According to DFT (r2SCAN), Mo₂SnTi (space group #131) has a bulk modulus B of 194 GPa.